Computed values

We ran DFT (r2SCAN) on GdNiAl2 [No. 63] and found that its single-crystal elastic constant C44 is 56.1 GPa, its single-crystal elastic constant C55 is 98.2 GPa and its single-crystal elastic constant C66 is 46.5 GPa.